Calculated properties

detailed balance with unit sticking on r2SCAN+rVV10//rev-vdW-DF2 gives cyclo-CH(CH2CH3)CH2CH2CH2CH2 adsorbed on Co(0001) (remark: the same calculation in rev-vdW-DF2 missed its lab check on binding energies) a lg(k_des/s⁻¹) at T = 200 °C of 7.8, a lg(k_des/s⁻¹) at T = 300 °C of 9.3 and a lg(k_des/s⁻¹) at T = 400 °C of 10.3.
HSE predicts that LaPt2Ge2 in P4/nmm (r2SCAN structure) has an average carrier speed at the Fermi level of 6.90 ×10⁵ m/s.